Formula	Space group	Case	Theory	Result
Pb$_2$MgZn$_3$S$_6$	Pm	-	r2SCAN meta-GGA	hole mass (harmonic mean over directions) 0.650 m_e
InGa$_2$Al$_3$P$_6$	P3m1	-	WC	hole mass (harmonic mean over directions) 0.359 m_e; shear modulus (Hill average) 43.10 GPa; Young's modulus (Hill average) 110.2 GPa; elastic constant C11 145.7 GPa; elastic constant C12 57.53 GPa
Sr$_2$SiCN$_4$	C2/m	-1.6% biaxial strain in the (001) plane	r2SCAN meta-GGA	hole mass (harmonic mean over directions) 1.294 m_e; energy relative to the unstrained cell 2.300 meV/atom; mean in-plane stress, positive in tension -1.123 GPa
GeCl$_3$F$_3$Si	C2/m	at 2 GPa	DFT-LDA	hole mass (harmonic mean over directions) 1.422 m_e